Computed values

With r2SCAN+rVV10, we obtain for $\mathrm{V_{Se}}^{×}$ in Ba$_{2}$CdSe$_{3}$ in Pnma (under selenium-rich conditions) a formation enthalpy of 3.14 eV.
Calculations on $\mathrm{V_{Cr}}^{×}$ in Rh$_{2}$CrSn in I4/mmm (under chromium-rich conditions) with r2SCAN meta-GGA yield a formation enthalpy of 1.29 eV.
Calculations on a neutral O vacancy in Ba3ZnSb2O9 in P63/mmc (O-rich) with r2SCAN meta-GGA yield a formation enthalpy of 3.32 eV.
Calculations on $\mathrm{V_{Zn}}^{×}$ in ZnSn$_{2}$O$_{5}$ in Cmcm (under zinc-rich conditions) with r2SCAN meta-GGA yield a formation enthalpy of 5.58 eV.
Calculations on $\mathrm{V_{S}}^{×}$ in Ca$_{2}$Sb$_{2}$S$_{5}$ in P2$_{1}$/c (under sulfur-rich conditions) with r2SCAN+rVV10 yield a formation enthalpy of 1.67 eV.
With r2SCAN meta-GGA, we obtain for a neutral Sc vacancy in ScCuGe in Pnma (Sc-rich) a formation enthalpy of 3.39 eV.
With r2SCAN+rVV10, we obtain for $\mathrm{V_{Cd}}^{×}$ in AgCd$_{2}$GaTe$_{4}$ in I$\bar{4}$ (under cadmium-rich conditions) a formation enthalpy of 2.03 eV.
With r2SCAN meta-GGA, we obtain for $\mathrm{Vac_{N}}^{×}$ in β-divanadium nitride (under nitrogen-rich conditions) a formation enthalpy of 3.68 eV.
With r2SCAN+rVV10, we obtain for $\mathrm{V_{Ag}}^{×}$ in AgZn$_{2}$InTe$_{4}$ in I$\bar{4}$ (under silver-rich conditions) a formation enthalpy of 0.65 eV.
With r2SCAN+rVV10, we obtain for $\mathrm{V_{Ga}}^{×}$ in Y$_{6}$GaSe$_{4}$S in C2/m (under gallium-rich conditions) a formation enthalpy of 2.57 eV.
With r2SCAN+rVV10, we obtain for a neutral Te vacancy in BiAsTe3 in R3m (Te-rich) a formation enthalpy of 1.31 eV.
With r2SCAN meta-GGA, we obtain for $\mathrm{V_{Sc}}^{×}$ in Sc$_{3}$AgGa$_{2}$ in P$\bar{3}$m1 (under scandium-rich conditions) a formation enthalpy of 1.76 eV.